Crystal & Case & Functional & E_kin,⊥(SiF) at t = 114.57 fs [eV] \\
\hline
F-Si(111) with one Si-F bond on each topmost Si atom & recoil ejection of SiF from the surface, 7.628 eV center-of-mass recoil of SiF along the outward normal, with its Si atom 1.61 Å below the highest atom and 3 Si-Si bonds to the substrate, cell area 1.15 nm², T = 0 K, one trajectory & r2SCAN molecular dynamics & 0.96 \\